Simulation summary

Cu(111) (clean surface), reaction AlHMe2 → AlHMe* + Me* (AlHMe2 = hydridodimethylaluminium) at a full inhibitor layer of aniline (bound by aniline → C6H6N* + ½ H2; 5.4 per nm²), 1.48 nm² surface unit cell
functional: optB88-vdW//r2SCAN+rVV10
remark: not checked against measurements; includes a rearrangement of the surface; other bonds change too; the inhibitors move aside, over an unknown barrier
reaction energy to the adsorbed products, relative to the separated reactants: -0.43 eV

a-Si₃N₄ surface bearing 4.3 NH₂ groups and 4.3 NH groups per nm², reaction CCTBA → Co2(CO)5(C6H10)* + CO (CCTBA = dicobalt hexacarbonyl tert-butylacetylene), 1.16 nm² surface unit cell
functional: rev-vdW-DF2//r2SCAN+rVV10
remark: r2SCAN+rVV10 missed its lab check on barriers; its edge-sharing tetrahedra may be unusually reactive; one patch of a glass that a learned potential made; the reference surface relaxed to a lower form; the slab has a lower form
apparent barrier (transition state vs. separated reactants): 0.55 eV